Computed values

When the gas-phase dissociative ionization e⁻ + YHEt2 → YHEt + C2H5⁺ + 2 e⁻ is calculated with ωB97M-V//ωB97X-D3(BJ) (remark: not checked against measurements), the thermochemical threshold Eth(0 K) is 10.90 eV.
When an additional C atom in a-Ta2N (averaged over cells, tunneling neglected) is calculated with RPBE + harmonic transition-state theory on rescaled r²SCAN geometries and vibrations (remark: not checked against measurements; an unconverged hop may be higher; for H in metallic glasses such barriers are mostly above the measured ones; a learned potential made the glass; may be off by several orders of magnitude), the log10 diff. coeff. (m²/s) at 25 °C is -47.4, the log10 diff. coeff. (m²/s) at 100 °C is -39.2 and the log10 diff. coeff. (m²/s) at 400 °C is -24.7.
When gaseous GeEt3 (name: triethylgermanium) is calculated with binary-encounter-Bethe (BEB) theory on Hartree-Fock orbitals with an ωB97M-V threshold (remark: not checked against measurements), the k_ion (Maxwellian electrons, kBT = 2 eV) is 9.1e-16 m³/s, the k_ion (Maxwellian electrons, kBT = 3 eV) is 5.4e-15 m³/s, the k_ion (Maxwellian electrons, kBT = 5 eV) is 3e-14 m³/s and the k_ion (Maxwellian electrons, kBT = 10 eV) is 1.5e-13 m³/s.
We ran optB88-vdW//r²SCAN+rVV10 on the reaction OH* + BuPO3H2 → O2P(OH)Bu* + H2O (BuPO3H2 = butylphosphonic acid) on disordered RuO2 layer on Ru(0001), with 3.8 OH per nm² (a model of ruthenium's native oxide) (slab cell with a surface area of 1.57 nm²) (remark: not checked against measurements; its electronic state is in doubt; one patch of a glass that a learned potential made; the path is probably at a poor site) and found that its reaction energy from the separated reactants to the adsorbed products is -1.87 eV, its ΔEr for non-interacting reactants going to non-interacting products is -0.74 eV and its ΔE_des (gaseous product) is 1.14 eV.
We ran r²SCAN+rVV10 on the reaction BuNH2 → C4H10N* + H* (by N-H scission; BuNH2 = butylamine) on clean (111) facet of Cu (slab cell with a surface area of 0.88 nm²) and found that its Bader charge on the reacting N atom in the transition state is -1.05 e and its Bader charge on the reacting H atom in the transition state is -0.04 e.
When an interstitial H atom paired with Y at the Zr position in monoclinic zirconium(IV) oxide (space group P21/c) (charge 0, C1 symmetry, local vibrational mode: the highest of 2, mainly a stretch of O-H) is calculated with DFT-r2SCAN, the wave number within the harmonic approximation is 3547 1/cm, the harmonic vibrational frequency of the deuterated defect (H → D) is 2578 1/cm and the harmonic vibrational frequency with ¹⁸O substituted for ¹⁶O at an O site 0.97 Å from the defect H atom is 3536 1/cm.
When interstitial O2 in an amorphous In–Ga–Zn oxide with atomic ratio In:Ga:Zn = 1:1:4 (at a site beside a void where it rests at charge 0 as a triplet O2 molecule, with O bonded to Zn at 2.41 Å, and O bonded to Zn at 2.22 Å, Fermi level at the conduction band minimum, against O2 gas) is calculated with DFT-HSE06 (remark: a learned potential made the glass; not checked against measurements, and a related check on crystals missed; without dispersion; one site in one model), the charged-state formation energy (q = 0) is 0.81 eV, the charged-state formation energy (q = -1) is -0.14 eV and the charged-state formation energy (q = -2) is -0.07 eV.
We ran ωB97M-V//ωB97X-D3(BJ) on the gas-phase dissociative electron attachment e⁻ + Zn(OH)(acac) → Zn(OH) + acac⁻ (acac: acetylacetonato) (remark: not checked against measurements) and found that its thermochemical threshold Eth(0 K) is 1.38 eV.